Q: What does RPBE give for Al substituting for Co at the coincidence interface of Si-terminated CoSi2(111) with Ta-terminated WC-type TaN(0001) (area per solute 0.86 nm², supercell with 7:12 surface cells, rotation angle 10.9°, in-plane strains in TaN of -2.2% and -2.2%) (remark: the same calculation in r2SCAN missed its lab check; an idealized interface, with no sites tried inside the TaN; the conductor would break within itself first)?
A: The effect of solute on work of separation, per solute atom, Rice-Wang (positive = cohesion-enhancing, negative = embrittling), TaN-side fracture surface carrying the solute is 0.20 eV.

Task: estimate the RPBE result for Mo (bcc) sigma-5 (310)[001] symmetric tilt boundary containing O (area per solute atom of 0.78 nm²) (remark: only its sign in r2SCAN was checked against measurements).
Answer: Rice-Wang strengthening energy per solute atom (positive = strengthening, negative = embrittling), solute in its most stable site on either fracture surface -2.31 eV

Task: estimate the RPBE result for grain-boundary Co in fcc Rh, S11 (113)[11̄0] symmetric tilt boundary (area per solute atom of 0.84 nm²) (remark: only its sign in r2SCAN was checked against measurements).
Answer: change in ideal work of separation per segregant atom, Rice-Wang thermodynamic model, segregant remaining at its as-fractured site (negative if embrittling) 0.00 eV

Q: What does DFT-PBEsol give for grain-boundary P in fcc Cu, S11 (113)[11̄0] symmetric tilt boundary (area per solute atom of 0.85 nm²) (remark: only its sign in r2SCAN was checked against measurements)?
A: The Rice-Wang strengthening energy per solute atom (positive = strengthening, negative = embrittling), solute in its most stable site on either fracture surface is -1.00 eV.

Task: estimate the DFT (r2SCAN) result for S substituting for Al at the Σ7 (321)[-111] symmetric tilt grain boundary in CsCl-type RuAl (one solute atom per 1.00 nm²) (remark: not checked against measurements; the host has moments that may be an artifact).
Answer: Rice-Wang strengthening energy per solute atom (positive = strengthening, negative = embrittling), solute in its most stable site on either fracture surface -1.13 eV, Δ(2γ_int), solute at its most stable site on either fracture surface -0.18 J/m² and surface segregation energy from a substitutional site in bulk RuAl, solute at its most stable site on either fracture surface (negative if bound) -2.03 eV

Q: What does DFT-PBEsol give for interstitial H at the IrAl(110)/Ta-terminated WC-type TaN(0001) interface (area per solute 1.14 nm², supercell with 9:16 surface cells, rotation angle 5.9°, in-plane strains in TaN of -0.4% and -4.2%) (remark: the same calculation in r2SCAN missed its lab check; an idealized interface, with no sites tried inside the TaN; the conductor would break within itself first)?
A: The effect of solute on work of separation, per solute atom, Rice-Wang (positive = cohesion-enhancing, negative = embrittling), TaN-side fracture surface carrying the solute is -1.38 eV.

Q: What does DFT-PBEsol give for P at the Rh(111)/TiN(111) coincidence interface with N-terminated TiN (area per solute 1.00 nm², supercell with 16:13 surface cells, rotation angle 13.9°, in-plane strains in TiN of -0.4% and -0.4%) (remark: the same calculation in r2SCAN missed its lab check; an idealized interface, with no sites tried inside the TiN)?
A: The effect of solute on work of separation, per solute atom, Rice-Wang (positive = cohesion-enhancing, negative = embrittling), TiN-side fracture surface carrying the solute is -1.36 eV.

Task: estimate the RPBE result for Si substituting for Al at the metastable form of the coincidence interface of IrAl(110) with O-terminated α-quartz SiO2(0001) (area per solute 1.27 nm², supercell with 10:6 surface cells, rotation angle 0°, in-plane strains in SiO₂ of 1.4% and -0.6%) (remark: the same calculation in r2SCAN missed its lab check; an idealized interface, with no sites tried inside the SiO2; the partner has distorted; the clean interface may be only metastable; the conductor would break within itself first; the fracture surfaces are metastable; the bare oxygen-rich face may have a lower form).
Answer: effect of solute on work of separation, per solute atom, Rice-Wang (positive = cohesion-enhancing, negative = embrittling), IrAl-side fracture surface carrying the solute -0.45 eV

Q: What does DFT-PBEsol give for interstitial C at the Σ3 (111)[11̄0] symmetric tilt grain boundary in NiAl with the CsCl structure (area per solute atom of 0.57 nm²) (remark: not checked against measurements)?
A: The Rice-Wang strengthening energy per solute atom (positive = strengthening, negative = embrittling), solute in its most stable site on either fracture surface is -0.26 eV.

Task: estimate the RPBE result for silicon substituting for aluminum at the Σ3 (112)[11̄0] symmetric tilt grain boundary in L1_2 Al₃Sc (area per solute atom of 1.64 nm²) (remark: not checked against measurements; the cut leaves faces that lie above the crystal's plain ones).
Answer: change in ideal work of separation per segregant atom, Rice-Wang thermodynamic model, segregant remaining at its as-fractured site (negative if embrittling) -0.15 eV

Task: estimate the RPBE result for S at the Mo(110)/bcc Ta(110) coincidence interface (area per solute 0.63 nm², surface cell ratio 9:8, relative rotation 19.5°, residual Ta strain 1.1% / 1.1%) (remark: the same calculation in r2SCAN missed its lab check; an idealized interface, with no sites tried inside the Ta; an atom of the conductor has entered the other material).
Answer: solute-induced change in the work of separation per solute atom in the Rice-Wang model, solute on the Mo side after fracture (negative = embrittling) -3.15 eV

Task: estimate the RPBE result for Co at the Cu/TaN coincidence phase boundary, (111) plane of Cu against the Ta-terminated (0001) plane of WC-type TaN (area per solute 0.66 nm², supercell with 4:3 surface cells, rotation angle 30°, in-plane strains in TaN of -0.6% and -0.6%) (remark: the same calculation in r2SCAN missed its lab check; an idealized interface, with no sites tried inside the TaN; the conductor would break within itself first).
Answer: effect of solute on work of separation, per solute atom, Rice-Wang (positive = cohesion-enhancing, negative = embrittling), TaN-side fracture surface carrying the solute -0.27 eV

Task: estimate the DFT (r2SCAN) result for S substituting for Si at the coincidence interface of C54 TiSi2(001) with Ti-terminated TiN(111) (one solute atom per 1.38 nm², matched at 7:19 surface cells, rotated by 4.2°, TiN strained by -3.1% and -3.6%, with a the shortest axis and c the longest) (remark: this method missed its lab check; an idealized interface, with no sites tried inside the TiN; may not be fully relaxed; the host has moments that may be an artifact; the interface was relaxed in a higher electronic state; the conductor would break within itself first).
Answer: effect of solute on work of separation, per solute atom, Rice-Wang (positive = cohesion-enhancing, negative = embrittling), TiSi₂-side fracture surface carrying the solute -0.52 eV and change in work of separation per unit area, solute on the TiSi₂ fracture surface -0.06 J/m²

Q: What does DFT-PBEsol give for an interstitial F at the Σ11 symmetric tilt grain boundary (113)[11̄0] in CoSi₂ with the fluorite (CaF2) structure (area per solute atom of 0.94 nm²) (remark: not checked against measurements; the fracture surfaces are metastable)?
A: The change in ideal work of separation per segregant atom, Rice-Wang thermodynamic model, segregant remaining at its as-fractured site (negative if embrittling) is -1.83 eV.

Q: What does DFT (r2SCAN) give for C substituting for Si at the coincidence interface of Si-terminated CoSi2(111) with Ti(0001) (one solute atom per 0.86 nm², matched at 7:12 surface cells, rotated by 10.9°, Ti strained by -2.2% and -2.2%) (remark: this method missed its lab check; an idealized interface, with no sites tried inside the Ti; the partner has distorted; the fracture surfaces are metastable; the host has moments that may be an artifact; the interface was relaxed in a higher electronic state; a lower, rearranged form isn't counted; the conductor would break within itself first)?
A: The effect of solute on work of separation, per solute atom, Rice-Wang (positive = cohesion-enhancing, negative = embrittling), CoSi₂-side fracture surface carrying the solute is 1.78 eV and the change in work of separation per unit area, solute on the CoSi₂ fracture surface is 0.33 J/m².

Task: estimate the r2SCAN+rVV10 result for Si substituting for Ni at the coincidence interface of NiAl(110) with two sheets of graphene (1 solute per 1.04 nm², 9:20 surface-cell coincidence, twist 30°, graphene strain 0.8% and -1.2%) (remark: the same calculation in r2SCAN missed its lab check; an idealized interface, with no sites tried inside the graphene; a lower, rearranged form isn't counted).
Answer: effect of solute on work of separation, per solute atom, Rice-Wang (positive = cohesion-enhancing, negative = embrittling), NiAl-side fracture surface carrying the solute 0.00 eV and change in work of separation per unit area, solute on the NiAl fracture surface 0.00 J/m²

Q: What does RPBE give for interstitial B at the (114)[11̄0] symmetric tilt grain boundary in C11b MoSi₂ (area per solute atom of 0.81 nm²) (remark: not checked against measurements; the fracture surfaces are metastable)?
A: The change in ideal work of separation per segregant atom, Rice-Wang thermodynamic model, segregant remaining at its as-fractured site (negative if embrittling) is -0.42 eV.

Task: estimate the DFT (r2SCAN) result for O at the coincidence interface of Cu(111) with bcc Ta(110) (one solute atom per 0.78 nm², matched at 14:10 surface cells, rotated by 10.2°, Ta strained by 3.1% and -2.7%) (remark: this method missed its lab check; an idealized interface, with no sites tried inside the Ta; the conductor would break within itself first).
Answer: solute-induced change in the work of separation per solute atom in the Rice-Wang model, solute on the Ta side after fracture (negative = embrittling) -0.96 eV and ΔW_sep per unit area, solute staying with the Ta slab on separation -0.20 J/m²

Task: estimate the DFT-PBEsol result for O at the (101̄1)[12̄10] symmetric tilt grain boundary of hcp Ru (area per solute atom of 0.66 nm²) (remark: only its sign in r2SCAN was checked against measurements).
Answer: change in ideal work of separation per segregant atom, Rice-Wang thermodynamic model, segregant remaining at its as-fractured site (negative if embrittling) -3.33 eV

Task: estimate the RPBE result for interfacial H at coincident Mo(110)/TiN(001) (area per solute 0.84 nm², supercell with 12:10 surface cells, rotation angle 26.2°, in-plane strains in TiN of -1.9% and -4.1%) (remark: the same calculation in r2SCAN missed its lab check; an idealized interface, with no sites tried inside the TiN; the fracture surfaces are metastable).
Answer: solute-induced change in the work of separation per solute atom in the Rice-Wang model, solute on the Mo side after fracture (negative = embrittling) -0.62 eV

Q: What does DFT-PBEsol give for Cl segregant at the coincidence interface between Rh(111) and β-Si₃N₄(0001) (area per solute 1.56 nm², supercell with 25:3 surface cells, rotation angle 30°, in-plane strains in Si₃N₄ of 2% and 2%) (remark: the same calculation in r2SCAN missed its lab check; an idealized interface, with no sites tried inside the Si3N4; includes a transfer of charge that parted faces wouldn't have)?
A: The effect of solute on work of separation, per solute atom, Rice-Wang (positive = cohesion-enhancing, negative = embrittling), Si₃N₄-side fracture surface carrying the solute is -2.36 eV.

Task: estimate the RPBE+D4 result for Cu substituting for Sc at the coincidence interface of Al3Sc(111) with two sheets of graphene (1 solute per 0.87 nm², 3:16 surface-cell coincidence, twist 30°, graphene strain 1.8% and 1.8%) (remark: the same calculation in r2SCAN missed its lab check; an idealized interface, with no sites tried inside the graphene).
Answer: effect of solute on work of separation, per solute atom, Rice-Wang (positive = cohesion-enhancing, negative = embrittling), Al₃Sc-side fracture surface carrying the solute 0.00 eV

Task: estimate the RPBE result for Al segregated to the coincidence interface between Mo(110) and Si-terminated 3C-SiC(111) (area per solute 0.84 nm², supercell with 6:5 surface cells, rotation angle 19.5°, in-plane strains in SiC of 2.3% and 0.2%) (remark: the same calculation in r2SCAN missed its lab check; an idealized interface, with no sites tried inside the SiC; includes a transfer of charge that parted faces wouldn't have).
Answer: effect of solute on work of separation, per solute atom, Rice-Wang (positive = cohesion-enhancing, negative = embrittling), SiC-side fracture surface carrying the solute -0.94 eV

Task: estimate the RPBE result for S substituting for Cu at the coincidence interface of Al-terminated θ-CuAl2(001) with TiN(001) (area per solute 0.72 nm², supercell with 1:4 surface cells, rotation angle 0°, in-plane strains in TiN of 0.3% and 0.3%) (remark: the same calculation in r2SCAN missed its lab check; an idealized interface, with no sites tried inside the TiN).
Answer: effect of solute on work of separation, per solute atom, Rice-Wang (positive = cohesion-enhancing, negative = embrittling), TiN-side fracture surface carrying the solute -0.15 eV